(2×1)-reconstructed Si(100) surface with one Si–OH and one Si–H per dimer, all Si–OH on the same side of the row, C atom (in C5H9N2, which has no bond to the surface; bonded to H, C and N; one of 2 alike) of reacted 1,3-dimethylimidazol-2-ylidene (turned into C5H9N2 (with H from the slab, with no bond to the surface)), coverage 0.85 per nm² by r2SCAN ΔSCF on r2SCAN+rVV10 geometries (remark: not checked against measurements; other products may be lower; less sure, as electrons probably drifted into a level that the hole pulls down) => core-level C 1s binding-energy shift (relative to C bonded to H, C and N in gaseous IMe) 0.81 eV, final-state (screening) part of the C 1s shift (relative to C bonded to H, C and N in gaseous IMe) -1.14 eV
amorphous-phase Ta2O5, reaction Ta-O + H2 → Ta-H + H-O of one molecule with one Ta-O bond, mean over 3 typical bonds by r2SCAN+rVV10 (remark: barely checked against measurements; a learned potential made the glass; probably about 0.2 eV too low, to judge by coupled cluster on molecules; the search is unsure in glasses with a metal; reducing the cations instead may be far more favourable; at some sites the attacked bond doesn't fully break; the search may have missed a lower form; at some sites a higher saddle may lie on the way) => ETS (vs. free gas + empty glass) 1.89 eV
clean Ru(0001) vs. methylated amorphous SiO2 as a proxy for SiOCH, with Si-CH3 and OH densities of 2.8 and 1.4 nm⁻², initial uptake of RuO4 after the inhibitor 3-hexyne (100 Pa; a layer with a one-molecule gap in each cell wherever it stays), precursor at 10 Pa by transition-state theory on optB88-vdW//r2SCAN+rVV10 (no better than guessing on published processes) (remark: r2SCAN+rVV10 missed its lab check on sticking probabilities; first steps on ideal surfaces, not a film's selectivity; one patch of a glass that a learned potential made; the slab may have a lower form; this approach missed its lab check on selectivity; uptake on Ru(0001) may be too high; uptake on SiOCH may be too low) => log10 uptake rate on Ru(0001) minus log10 uptake rate on SiOCH at 150 °C 12.0, log10 uptake rate on Ru(0001) minus log10 uptake rate on SiOCH at 250 °C 10.5, log10 uptake rate on Ru(0001) minus log10 uptake rate on SiOCH at 350 °C 9.5
additional O atom in a-Ta4N5, mean over cells, no tunneling by r2SCAN + harmonic transition-state theory (remark: not checked against measurements; a most stable site has a host atom moved to another place, and a lower one may have been missed; a lower path may have been missed; for H in metallic glasses such barriers are mostly above the measured ones; a learned potential made the glass; may be off by several orders of magnitude) => base-10 logarithm of the diffusivity in m²/s at 25 °C -63.4, base-10 logarithm of the diffusivity in m²/s at 100 °C -52.0, base-10 logarithm of the diffusivity in m²/s at 400 °C -31.8
perovskite phase of CaTiO3, (001) film clamped to the lattice of SrVO3, space group P21/m, pseudocubic axes a ≤ b by PBEsol (remark: the same calculation in r2SCAN+rVV10 missed its lab check; its symmetry isn't settled; r2SCAN+rVV10 missed a lab check of how strain shifts anatase's soft mode) => frequency of the soft mode polarized along a 22 cm-1, soft TO mode frequency for E ∥ b -14 cm-1, wavenumber of the soft transverse optical phonon polarised along c 22 cm-1, proportion of the ionic dielectric response along a arising from the soft phonon 0.98, soft-mode fraction of the ionic dielectric constant along b 0.99, soft-mode fraction of the ionic dielectric constant along c 0.48
InGaZnO4 (space group #10), nearest-neighbor O_{i}–O_{i} pair, Ga and Zn ordered in rows, charge -2, on the O site with 2 Ga at 1.89 to 1.90 Å and 2 Zn at 1.99 to 2.34 Å by r²SCAN => Bader partial charge q on one zinc atom lying 3.1 Å from the defect center 1.33 e, Bader partial charge q on one oxygen atom lying 3.2 Å from the defect center -1.30 e, Bader partial charge q on one oxygen atom lying 3.7 Å from the defect center -1.31 e, Bader partial charge q on one oxygen atom lying 3.9 Å from the defect center -1.27 e
aqueous cleavage of the Ge-O bond of GeH(GeH3)2-OH (a cluster model of germanium) by F⁻, 3 further explicit waters, etchant at 1 mol/L, associative path by ωB97M-V/SMD//B3LYP-D4 (remark: this method missed its lab check) => Gibbs energy change ΔG for forming the prereaction complex from the separated reactants at 25 °C 26.2 kJ mol⁻¹, Gibbs free energy at 25 °C of adduct intermediate Int1 referenced to the infinitely separated reactants 45.2 kJ mol⁻¹, second-intermediate free energy referenced to the free reactants (adduct, 25 °C) 76.7 kJ mol⁻¹, free energy of the product complex with respect to the isolated reactants at 25 °C 45.3 kJ mol⁻¹
GaN, S_{N} defect, charge +1, no free-carrier scattering, 1e20 defects/cm³ by PBEsol (partly with r2SCAN force constants) + T-matrix and Boltzmann transport (remark: the same calculation in r2SCAN missed its lab check on dopants that give free carriers; the defect's scattering is probably a little low) => phonon thermal conductivity normal to the c-axis at room temperature 151 W/mK, lattice thermal conductivity along the c axis at room temperature 149 W/mK
W (space group #229), random distribution of Si on the W sublattice, 6.0 per 100 lattice sites by LDA on PBEsol geometries => electronic density of states at the Fermi energy, N(EF) 0.43 states/(eV atom)
gadolinium- and gallium-doped Pca2_1 Hf0.5Zr0.5O2 with the two dopants on 3.12% and 3.12% of the cation sites respectively and 1.56% of the O sites vacant for charge compensation, stress-free, one quasi-random Hf15Zr15GdGaO63 cell, uniform polarization reversal with the polar and spacer layers swapping roles by PBEsol (remark: not checked against measurements) => ferroelectric switching energy barrier 40.2 meV per formula unit, energy offset of the reversed-polarization state from the starting state, without dopant migration 12.4 meV per formula unit, Ps along c (ΔP/2) 48.7 μC/cm2
the reaction COOH* → CO2* + H* on Si-terminated PtSi(011) (axes b < a < c) by RPBE//rev-vdW-DF2 (remark: not checked against measurements) => reaction energy E_rxn, non-interacting separate adsorbates -0.50 eV
monolayer H-MoTe2 on a polar monolayer of α-In2Se3-type Ga2S3, 1×1 on 1×1 cells, the polar layer strained to fit, the polar layer's dipole towards H-MoTe2, which lies on its fourfold side by r2SCAN+rVV10 (remark: not checked against measurements) => valence band offset (H-MoTe2's edge minus the polar layer's) 0.364 eV, valence band edge of H-MoTe2 relative to the vacuum below the polar layer -6.683 eV, conduction band edge of H-MoTe2 relative to the vacuum below the polar layer -5.488 eV
alpha-Al2O3 (space group R-3c), In on Al's site, neutral by r²SCAN => nearest-neighbor In–O distance (3 O atoms) 2.01 angstrom, spring constant along the In–O axis for each of the 3 nearest O atoms 14.3 eV/Å², interatomic distance r between In and its 4th–6th closest O atoms 2.18 angstrom, k_stretch(In–O) for the 4th–6th nearest O 5.3 eV/Å²
rutile TiO2 codoped with 2 In_Ti and 2 Sb_Ti per 8 f.u., lowest arrangement found, stress-free, space group C2/m, the ideal rutile cell's axes a ≤ b, single domain at 0 K and fixed strain by r2SCAN+rVV10 with PBEsol's Born charges and ε∞ (remark: this method missed its lab check; a very soft mode makes the permittivity uncertain along one axis; functionals disagree over twofold along one direction; functionals disagree on whether it's polar; undoped rutile TiO2 comes out much too soft) => minimum eigenvalue of the total (electronic + ionic) dielectric tensor 18.7, intermediate principal static dielectric constant 26.1, max. principal static k-value 2270
amorphous In-Ga-Zn oxide (In:Ga:Zn = 2:2:1), O atom (bonded to 3 In and 1 Ga at 2.09 to 2.18 Å), defect-free, quenched sample 2 by LAK on r2SCAN geometries (remark: such values missed their lab check; a learned potential made the glass) => ¹⁷O C_Q 1.50 MHz
polar orthorhombic (space group No. 29) ZrO2 with Sn on 3.12% of cation sites and uncompensated V_O on 1.56% of the O sublattice, stress-free, one quasi-random Zr31SnO63 cell, single domain, axis 1 the long one and 3 along the polarization as counted from fluorite by HSE06 (remark: not checked against measurements) => piezoelectric tensor element e33 -1.19 C/m2, piezoelectric tensor element e31 -2.00 C/m2, piezoelectric tensor element e32 -1.86 C/m2, piezoelectric tensor element e15 -0.36 C/m2, piezoelectric tensor element e24 0.65 C/m2
cyclo[C(CCH)CHCHCHCHCH]* + O* → cyclo[C(CCH)CCHCHCHCH]* + OH* on Mo(110) by rev-vdW-DF2 (remark: this method missed its lab check) => activation barrier from reactants adsorbed at infinite separation 1.75 eV
Ru(C2H5)Cp(CO) adsorbed on Ru(0001) by rev-vdW-DF2 (remark: this method missed its lab check; some starts fell apart, so it may be short-lived) => formation energy taking Ru(s), CH4(g), H2O(g) and H2(g) as the reference states 7.08 eV
monoclinic HfO2, Ag_{Hf} defect, net spin 1 μB at charge -2 and 0 μB at charge -3 by DD-r2SCAN => ΔQ (-2/-3) 4.51 amu^½ Å, largest atomic displacement between the -2 and -3 charge states 0.39 angstrom
elementary step BCl3* + * → BCl2* + Cl* on Ir(111) by rev-vdW-DF2 => B-Cl bond length in the transition state (breaking bond) 2.41 angstrom, imaginary frequency of the transition state (magnitude, rigid slab) 182 cm-1, net Bader charge of the adsorbate at the transition state -0.25 e, zero-point energy correction to the forward activation energy -0.01 eV
m-HfO2 (P21/c) with Zr on 25% of cation sites, layered dopant ordering in contiguous cation planes normal to the polar-phase c axis, stress-free, Hf24Zr8O64 cell by PBEsol (remark: not checked against measurements) => average high-frequency dielectric constant ε∞ 5.04
elementary step BHCl* + * → BCl* + H* on Co(0001) by rev-vdW-DF2 (remark: not checked against measurements) => reaction energy E_rxn, non-interacting separate adsorbates -0.24 eV
ZnO, Au_{Zn} defect, charge -1, Au relaxed off the site, no free-carrier scattering, 1e20 defects/cm³ by PBEsol (partly with r2SCAN force constants) + T-matrix and Boltzmann transport (remark: the same calculation in r2SCAN missed its lab check on dopants that give free carriers; the defect's scattering is probably a little low; the longest shear waves are probably too slow) => average phonon-defect scattering rate at 0.5 THz 0.12 ns⁻¹, average phonon-defect scattering rate at 1 THz 3.2 ns⁻¹
In-Ga-Zn oxide (amorphous, 1:3:6 metal atomic ratio), O atom (bonded to 1 In, 1 Ga and 2 Zn; 2.31 Å from the defect) at an O vacancy (charge +2; the missing O was bonded to 2 In, 1 Ga and 1 Zn; nearest metals In at 2.0 Å, Zn at 2.2 Å, Ga at 2.3 Å, In at 2.7 Å and Zn at 3.3 Å) by HSE06 on r2SCAN geometries (remark: such values missed their lab check; a learned potential made the glass; includes a lasting rearrangement of the glass) => ¹⁷O C_Q -1.55 MHz
Nb2N (space group P-31m), Cu on Nb's site, rich limits set by the pure elements or spontaneous vacancies, ignoring other compounds by PBEsol on r2SCAN geometries (remark: not checked against measurements) => heat of solution of bulk copper at the Nb-rich limit 2.71 eV, heat of solution of bulk copper at the N-rich limit 1.11 eV
H + N system (two neutral atoms in free space), lowest electronic state found, spin-unrestricted by scalar-relativistic r2SCAN => twice the total spin projection (2S_z) at 0.6 Å 2, twice the total spin projection (2S_z) at 0.7 Å 2, twice the total spin projection (2S_z) at 0.8 Å 2, twice the total spin projection (2S_z) at 0.9 Å 2
gas-phase dissociative ionization e⁻ + nBuNH2 → nBu⁺ (rearranged) + NH2 + 2 e⁻, parent molecule: butylamine by r2SCAN-D4//ωB97X-D3(BJ) => 0 K thermochemical limit for the reaction 10.35 eV
dissociative electron attachment to gas-phase TaF(NH2) producing TaF⁻ and NH2 by B2GP-PLYP-D3(BJ)//ωB97X-D3(BJ) (remark: not checked against measurements; a ground state's spin is unsure; spin-contaminated) => 0 K thermochemical limit for the reaction 4.02 eV
CH3NH2 dissociation into CH3 and NH2 on the Si-terminated (011) surface of IrSi (lattice axes b < a < c) by RPBE//rev-vdW-DF2 => forward activation barrier from the adsorbed reactant 1.98 eV, apparent activation barrier, referenced to the gas-phase reactant 1.05 eV
dried amorphous SiO2, with strained, exposed Si and 1.4 free OH per nm², reacted AlEt3 (split into C4H10Al (on O) and C2H5 (on Si)), coverage 0.69 per nm² by r2SCAN on r2SCAN+rVV10 geometries (remark: one small patch, and a learned potential made the glass; the surface is metastable, as it has a lower form; other products may be lower) => ΔE_vac relative to the adsorbate-free surface -0.32 eV
amorphous Si3N4 with surface densities of 4.3 NH2 and 4.3 NH per nm², MoO2Cl2 adsorbed on a full inhibitor layer of acetylacetone (enol) (bound by Hacac + NH2* → C5H7O2* + NH3; 3.4 per nm²), 1.16 nm² cell by optB88-vdW//r2SCAN+rVV10 (remark: not checked against measurements; one patch of a glass that a learned potential made; the slab has a lower form) => E_ads of the molecule (negative = bound) -1.00 eV
AlFI2 on Al-terminated γ-TiAl(110) by detailed balance with unit sticking on RPBE//rev-vdW-DF2 (remark: the same calculation in rev-vdW-DF2 missed its lab check on binding energies; some starts fell apart, so it may be short-lived) => log10 of the desorption rate constant in s⁻¹ at 200 °C 2.2, log10 of the desorption rate constant in s⁻¹ at 300 °C 4.9, log10 of the desorption rate constant in s⁻¹ at 400 °C 6.7